Calculated properties

[HSE] CuTa2W, (110) slab, about 9 Å thick, with Rh for the outermost Cu: work function = 4.81 eV
[GGA-PBEsol] orthorhombic Pd3S [Cmcm, no. 63], substitutional Sb impurity at the Pd site (Sb_Pd) (9-fold site), 1 in 24: substitution energy = 0.57 eV
[mBEEF] CaMgAu2 [R-3m], (11-20) surface, 11.6 Å film (remark: doubtful: it includes the strain energy of another functional's geometry): surface energy = 0.84 J/m²
[DFT-LDA] V5Cr3, (110) film, about 8 Å thick: work function = 4.62 eV
[r2SCAN+SOC] CHf2Se MAX phase, (11-20) slab, 8.5 Å film: calculated band gap = 0.00 eV
[DFT-LDA] SrMgZnGa2 [I-4m2], (100) surface, 8.7 Å film: work function = 3.67 eV
[rSCAN] B2PSb [R3m], (11-20) surface, 6.9 Å film: electron affinity = 4.76 eV
[HSE] monoclinic C6Hf2Ta3V [C2/m, no. 12], (100) slab, 4.7 Å film: density of states within about 0.2 eV of the Fermi level = 0.356 states/eV per atom